Calculated properties

Calculations on the reaction PH3(g) + H* → PH2* + H2(g) (exchange with a surface group; the two bonds swap partners) at a surface Si atom on hydrogen-passivated silicon (111) surface (periodic surface cell, 1.15 nm²) with HSE06-D3(BJ)//r2SCAN+rVV10 (remark: not checked against measurements) yield an adsorption energy prior to reaction, negative for binding of -0.20 eV, a reaction energy from separated reactants to separated products of -0.39 eV, an energy of reaction from isolated reactants to adsorbed products, before any product desorbs of -0.44 eV and an energy of desorption of the gaseous product of 0.06 eV.